Simulation summary

DFT (r2SCAN) predicts that BaBiFMn (space group No. 129) has a calculated least direct gap of 1.08 eV.

hybrid DFT (HSE06) predicts that Cs2Ge4Sr (space group No. 146) has a calculated least direct gap of 1.94 eV and a density of 4.43 g/cm³.

r2SCAN+rVV10 predicts that Cl5NRb2W (space group No. 139) has a calculated least direct gap of 1.18 eV.

hybrid DFT (HSE06) gives AsCsF6 (space group No. 216) a calculated least direct gap of 8.48 eV.

r2SCAN+U predicts that Sr4NiTaO8 (space group Cmmm) has a calculated least direct gap of 0.75 eV.

hybrid DFT (HSE06) predicts that Al2O4Pb (space group No. 40) has a calculated least direct gap of 5.22 eV.

r2SCAN+rVV10 predicts that K3LuI6 (space group C2) has a calculated least direct gap of 4.05 eV.

hybrid DFT (HSE06) predicts that BaW2O7 (space group P-6m2) has a calculated least direct gap of 6.14 eV, a density of 3.40 g/cm³ and an energy above competing phases of 66 meV/atom.

DFT (r2SCAN) gives CsF4Fe (space group No. 123) a calculated least direct gap of 2.43 eV.

In experiments on GaInO3 (β-Ga2O3 type, C2/m), the band gap is 3.3 eV (approximate). hybrid DFT (HSE06) gives hexagonal GaInO3 (space group No. 194) a calculated least direct gap of 3.51 eV.

DFT (r2SCAN) gives AgLiSe (space group No. 12) a calculated least direct gap of 0.94 eV.

DFT (PBE) gives Mn3Rb2Se4 (space group No. 72) a calculated least direct gap of 1.41 eV.

hybrid DFT (HSE06) predicts that Li2TeO4 (space group P4122) has a calculated least direct gap of 4.43 eV and a calculated band gap with spin-orbit coupling of 4.43 eV.

hybrid DFT (HSE06) predicts that Na2BaO2 (space group I-42d) has a calculated least direct gap of 3.32 eV, a density of 3.91 g/cm³ and an energy above competing phases of 57 meV/atom.

hybrid DFT (HSE06) gives Li4S4Si (space group No. 62) a calculated least direct gap of 4.44 eV.

DFT (r2SCAN) gives Ba2H5O10P3 (space group No. 1) (no spin) a calculated least direct gap of 6.41 eV.

hybrid DFT (HSE06) predicts that AsBeO6V (space group No. 43) has a calculated least direct gap of 4.84 eV.

hybrid DFT (HSE06) predicts that minrecordite (C2CaO6Zn) has a calculated least direct gap of 7.12 eV.

r2SCAN+U predicts that Cd2O7PV (space group No. 11) has a calculated least direct gap of 3.41 eV.

r2SCAN+rVV10 predicts that CuNaTe (space group No. 129) has a calculated least direct gap of 1.25 eV.

hybrid DFT (HSE06) predicts that BaPo2Ra (space group No. 164) has a calculated least direct gap of 2.18 eV.

hybrid DFT (HSE06) predicts that AsCdK (space group No. 194) has a calculated least direct gap of 0.55 eV.

DFT (r2SCAN) gives AsCa2NSr (space group No. 62) a calculated least direct gap of 0.97 eV.

DFT (r2SCAN) predicts that OPr2Se2 (space group No. 14) (remark: 4f levels left out) has a calculated least direct gap of 2.47 eV.